DFT results

formula, space group, case, expt., method, remark, result
AlB2-type tungsten diboride, P6/mmm, -, -, MACE-MPA-0 (machine-learned potential), -, softest optical mode frequency at q = 0 (negative if unstable) 294.8 cm-1
6H-zinc sulfide, P63mc, -4.5% biaxial strain parallel to (0001), "unstrained ZnS (6H, P63mc): band gap 3.84 eV", HSE06@PBE, -, calculated minimum direct band gap 3.164 eV
AgBi, P4/mmm, -, -, PBE+D3, -, mean atomic volume 23.9 Å^3/atom
LiInO2, I41/amd, -, -, RPBE, -, effective mass of electrons 0.27 m₀
ordered InP0.5As0.5, Pmm2, -, -, HSE06, -, calculated minimum direct band gap 0.944 eV
Fe4Co3Ni, P4/mmm, "ε_[110] = +1%, uniaxial", -, PBE, -, mean transverse normal strain -0.438 %
HfTa2C3, P-3m1, -1.2% biaxial strain parallel to (0001), -, r²SCAN, -, density of states N(E) averaged over approximately E_F ± 0.2 eV 0.262 states/eV per atom
MgZn2O3, P63mc, at 6 GPa, -, rSCAN, -, mean atomic volume 11.3 Å^3/atom
TaWS4, P-6m2, "under biaxial strain of +2% in the (0001) plane, other dimensions fixed", -, r²SCAN, -, density of states N(E) averaged over approximately E_F ± 0.2 eV 0.397 states/eV per atom
GeSSe, P3m1, -, -, WC, -, calculated E_gap 0.00 eV
Ba2CaAs2, Cmc21, "+3.6% biaxial strain in the (001) plane, other dimensions held", -, PET-MAD-S 1.6 (machine-learned potential), -, strain energy 22.49 meV per atom; mean in-plane normal stress in the tension-positive convention 2.524 GPa
Zn2NI, P3m1, -, -, r2SCAN+D4, -, mean atomic volume 19.6 Å^3/atom
ordered In0.5Al0.5N, Pna21, -, -, PBE, -, total-energy difference E − E_R3m -114.5 meV per atom
ordered Hf0.5Zr0.5O2, Pc, -, -, PBEsol, -, unit-cell edge length a 5.056 Å; cell parameter along the b axis 5.034 Å; lattice constant c 5.242 Å; calculated density 8.307 g/cc; avg. NN distance r_NN 2.062 Å; cell angle beta (conventional cell) 90.15 °
GeSi2O6, C222, -0.8% biaxial strain in the (010) plane, -, PBEsol, -, calculated E_gap 4.44 eV
Cd3BeS2Se2, Cmm2, -, -, PBEsol, doubtful, "relative permittivity ε_r (electronic contribution, averaged over directions) 6.789; orientationally averaged refractive index in the long-wavelength limit 2.606"
pre-perovskite PbTiO3, I4/m, +1.5% biaxial strain in the (001) plane, -, PBE, -, relative change in the (001) interplanar spacing -0.755 %
ordered In0.4Ga0.2Al0.4P, Cm, +2.25% biaxial strain parallel to (100), -, MACE-MPA-0 (machine-learned potential), -, mean atomic volume 23.6 Å^3/atom
PbSi4C2Ge3, R3m, -, -, r²SCAN, doubtful: it includes the strain energy of another functional's geometry, formation energy from the elements 0.36 eV/atom
ordered In0.375Ga0.5Al0.125Se, P3m1, -, -, MACE-MPA-0+D3(BJ) (machine-learned potential), -, mean atomic volume 26.6 Å^3/atom
C, Fd-3m, -, "highest zone-centre phonon 1332 cm⁻¹ (diamond, single crystal, T2g, Raman)", LDA, without LO-TO splitting, top zone-centre optical mode 1323 cm-1
LuScTa2O8, Cm, "ε_[100] = -3%, uniaxial", -, PBEsol, -, calculated minimum direct band gap 3.852 eV
cubic cobalt(II) oxide, Fm-3m, -, "ordered moment 3.8 μB (for Co, bulk)", revPBE, not the ground state, density of states N(E) averaged over approximately E_F ± 0.2 eV 1.913 states/eV per atom; average Fermi velocity 0.990 10⁵ m/s; spin polarization ratio near the Fermi energy -83.85 %; maximum spin magnetic moment on a single atom 2.643 μ_B
Hg3AsSe4I, P63mc, at 4.5 GPa, -, GLLB-SC, -, calculated minimum direct band gap 2.074 eV
MoSSe, P-3m1, "ε_[0001] = +4.5%, uniaxial", -, PET-OMAD-S+D3(BJ) (machine-learned potential), -, mean atomic volume 18.1 Å^3/atom
germanium selenide, -, ultrathin sheet, -, PBE, -, CBM depth below vacuum 3.67 eV
Cs2RbVF7, P4/mbm, -, -, PBE+U, -, mean atomic volume 20.9 Å^3/atom
ordered AcZn0.5Hg0.5, Fm-3m, -, -, r²SCAN, -, mean atomic volume 31.4 Å^3/atom
ordered W0.25Mo0.75Se2, Pmm2, "under biaxial strain of +1.5% in the (010) plane, other dimensions fixed", -, r2SCAN+rVV10, -, calculated minimum direct band gap 1.281 eV
ordered RuGe0.75Si0.25, R3, -2.25% biaxial strain parallel to (0001), -, r²SCAN, -, mean atomic volume 13.6 Å^3/atom
BiSb3S2Te4, R3m, -2.4% biaxial strain parallel to (001), -, PBE+D3(BJ), -, mean atomic volume 28.4 Å^3/atom
Ru2Nb3N5, R-3m, -, -, r²SCAN, -, density of states N(E) averaged over approximately E_F ± 0.2 eV 0.291 states/eV per atom